Calculated properties

MnPdCuGe2 (I-4m2) by SevenNet-l3i5 (machine-learned potential) -> formation energy 0.0 eV atom⁻¹
SnSiO4 (No. 173) by GGA-PBEsol -> formation energy -2.1 eV atom⁻¹
ZrVBi (I4/mmm) by r²SCAN -> formation energy -0.2 eV atom⁻¹
Cd3Hg2Te5 (No. 160) by GGA-PBEsol -> formation energy -0.3 eV atom⁻¹
ZrTa2Pd3Zn6 (Imm2) by PET-MAD-S 1.6 (machine-learned potential) -> formation energy -0.2 eV atom⁻¹
Cs2SrPb2Se4 (No. 12) by DFT-LDA (remark: doubtful: it includes the strain energy of another functional's geometry) -> formation energy -1.1 eV atom⁻¹
Ta5Nb3AlGaGe2 (No. 1) by vdW-DF2 -> formation energy -0.1 eV atom⁻¹
SrCu2Si2 (No. 139) by rSCAN (remark: doubtful: it includes the strain energy of another functional's geometry) -> formation energy -0.4 eV atom⁻¹